Simulation summary

Compound; Symmetry; System; Functional; Energy of cleavage [J/m²]
hexagonal bismuth tellurochloride; P63mc, hexagonal; two-dimensional (2D) nanosheet, 2 layers; PBE+D3; 0.31